Calculated properties

- bare Al(111), ordered monolayer of the phosphonic acid C6H6F9O3P (R-PO(OH)2 → RPO3H* + ½ H2, R = 1H,1H,2H,2H-perfluorohexyl), 3.63 molecules per nm², 1 per cell: r2SCAN+rVV10 on rev-vdW-DF2 geometries (remark: not checked against measurements) substrate workfunction (WF) before SAM deposition 4.17 eV